{"formula": "CuInSnTeSe₃", "sg": "P1, triclinic", "case": "+2.4% uniaxial strain parallel to [010]", "xc": "TPSSh", "theoretical direct gap E_g,dir [eV]": 1.028}
{"formula": "Fe₃RuNi₈", "sg": "C2/m, monoclinic", "xc": "MACE-MPA-0 (machine-learned potential)", "incompressibility [GPa]": 209}
{"formula": "H2Zn2O3", "sg": "P-3m1", "xc": "BEEF-vdW", "V/N [Å³ per atom]": 9.7}
{"formula": "ordered K₀.₂Na₀.₈I", "sg": "Immm, orthorhombic", "xc": "AM05", "CBM effective mass [m_0]": 0.29}
{"formula": "NbNiSi₃", "sg": "Cmmm, orthorhombic", "case": "uniaxially strained by +1.6% along [001], zero transverse strain", "xc": "PBEsol", "electronic DOS in a window of about ±0.2 eV centered on the Fermi energy [states/eV per atom]": 0.498, "strain-induced change in total energy [meV/atom]": 2.754, "uniaxial tensile stress (negative in compression) [GPa]": 3.825}
{"formula": "chalcopyrite silver aluminum sulfide", "case": "+2% biaxial strain parallel to (100), zero out-of-plane strain", "xc": "PBEsol+D3", "strain-induced change in total energy [meV/atom]": 8.167, "avg. in-plane stress (+ = tension) [GPa]": 2.998}
{"formula": "PbZn7S7Se", "sg": "P3m1", "xc": "HSE06", "strong optical absorption onset E_onset at 10 μm⁻¹ [eV]": 3.063, "reflectivity at 589 nm [%]": 19.53, "refractive index n (λ = 589 nm)": 2.578, "extinction coefficient at 589 nm": 0.118, "refractive index n (λ = 193 nm)": 2.862, "extinction coefficient at 193 nm": 1.391}
{"formula": "VMn₂Ge", "sg": "P4/mmm, tetragonal", "case": "constrained to the VMn₂Si lattice", "xc": "PBEsol+DMFT", "maximum dynamically screened moment of a d shell in the paramagnetic state [μB]": 0.452, "largest instantaneous d-shell magnetic moment [μB]": 1.907, "mass enhancement factor": 1.580}
{"formula": "CrCo₂PtN", "sg": "P4/mmm, tetragonal", "xc": "SevenNet-l3i5 (machine-learned potential)", "V/N [Å³ per atom]": 11.1}
{"formula": "Ag₁₀AlCd", "sg": "C2/m, monoclinic", "xc": "PBEsol", "electronic DOS in a window of about ±0.4 eV centered on the Fermi energy [states/eV per atom]": 0.278}
{"formula": "magnesium pyrovanadate (Mg₂V₂O₇)", "sg": "C2/m, monoclinic", "xc": "PBEsol", "remark": "without LO-TO splitting", "highest optical phonon frequency at Γ [1/cm]": 909}
{"formula": "CdCoO₂", "sg": "P4/mmm, tetragonal", "xc": "vdW-DF2", "net spin moment [μB/atom]": 0.74}